DFT results

[r²SCAN] Y₂HfP₃ (yttrium hafnium phosphide) (P3̄m1), neutral He interstitial (Heᵢ), vs. pure elements, 24 atoms/cell: formation energy = 2.25 eV
[PBEsol] Ti₁₀Ga₆C (titanium gallium carbide) (P3̄1m), Ge dopant on a Ga site (Ge_{Ga}), 1 in every 18 substituted: DOS within ~0.4 eV of E_F = 0.909 states/eV per atom
[PBEsol] 2H-silver, substitutional Zr (Zr_{Ag}), 1 in every 36 substituted: DOS within ~0.4 eV of E_F = 0.347 states/eV per atom
[MS0] intermetallic Ru₂PtCoAl₄ (P4/mmm), Fe dopant on a Ru site (Fe_{Ru}) (site 1 of 2), 1 in every 8 substituted (remark: doubtful: it includes the strain energy of another functional's geometry): energy of substitution = -0.10 eV
[r²SCAN] HfTiGe₂O₈ (P2), neutral missing Ge atom (v_{Ge}) (site 2 of 2), vs. pure elements, 24 atoms/cell: formation energy = 11.01 eV
[vdW-DF3-opt1] AuCu4In (F-43m), Ge substituting for In, 1 in 4: DOS within ~0.4 eV of E_F = 0.353 states/eV per atom
[PBEsol+DMFT] Mn2Co (I41/amd) (remark: not the ground state): largest long-lived d-shell local moment in the paramagnetic state = 1.033 μ_B, largest instantaneous d-electron local moment = 2.284 μ_B, mass enhancement factor = 1.990
[PBEsol] intermetallic VCu₂ (I4/mmm): DOS within ~0.2 eV of E_F = 0.833 states/eV per atom, average electron speed at the Fermi level = 4.055 10⁵ m/s, arithmetic mean of the Voigt and Reuss shear moduli = 62.06 GPa, VRH Young's modulus = 167.1 GPa, elastic stiffness coefficient c11 = 270.4 GPa, elastic stiffness coefficient c12 = 123.6 GPa
[PET-OMat-S (machine-learned potential)] Hf3Ta3ZrV2 (R3): bulk modulus = 127 GPa
[PBEsol] TlCdSbBr₆(112̄0) surface (P312), 10.7 Å thick: calculated lowest direct bandgap = 2.541 eV
[r²SCAN] intermetallic Ta₃Ru₂Al (P4/mmm), neutral missing Ta atom (v_{Ta}) (next to 4 Al, 4 Ru and 4 Ta), supercell size: 24 atoms: DOS within ~0.4 eV of E_F = 0.640 states/eV per atom
[SCAN+rVV10] intermetallic Mg₂RuGa₃ (R3̄m), neutral missing Mg atom (v_{Mg}), vs. pure elements, 24 atoms/cell: formation energy = 1.61 eV